In₃SiF₇ (space group Cm, No. 8) by r2SCAN and r2SCAN+rVV10 (remark: has imaginary modes) => electronic part of the relative permittivity (εel) 3.86, n 1.96, optical anisotropy Δn 0.160, sub-bandgap reflectance 0.106, optical polarizability 21.3 Å³ per formula unit, highest LO frequency of the IR-active modes 763 cm-1